transition-state theory on rev-vdW-DF2//r2SCAN+rVV10 run on clean (110) facet of W, reaction Hf(NMe2)4 → C8H23HfN4* + H* (by C-H scission; Hf(NMe2)4 = tetrakis(dimethylamido)hafnium) at a full inhibitor layer of CF3COOH (bound by CF3COOH → C2OF3* + O* + ½ H2; 3.4 per nm²), less one molecule per cell,, 1.48 nm² cell, gas at 10 Pa (remark: not checked against measurements; a product has no bond to the surface, and might desorb; with estimated vibrations) finished: decadic logarithm of the reverse reaction rate constant, k in s⁻¹, at 250 °C = 6.9
transition-state theory on rev-vdW-DF2//r2SCAN+rVV10 run on bare TiN(100) surface, reaction [CH3S]* + Ru(tmm)(CO)3 → [CH3S]Ru(tmm)(CO)2* + CO (Ru(tmm)(CO)3 = tricarbonyl(trimethylenemethane)ruthenium) at a full inhibitor layer of methanethiol (bound by MeSH → CH3S* + ½ H2; 6.2 per nm²), 1.78 nm² cell, gas at 10 Pa (remark: not checked against measurements; an unconfirmed saddle; its electronic state is in doubt; with estimated vibrations) finished: decadic logarithm of the reverse reaction rate constant, k in s⁻¹, at 250 °C = 8.9